Computed values

| formula | method | remark | 0 K thermochemical limit for the reaction [eV] |
|---|---|---|---|
| ionizing collision of an electron with a free SeI2 molecule producing SeI + I⁺ + 2e | B2GP-PLYP-D3(BJ)//ωB97X-D3(BJ) | not checked against measurements | 11.78 |